Simulation summary

InBN₂ [P4̄m2] was studied in LDA, where its bulk modulus equals 229 GPa.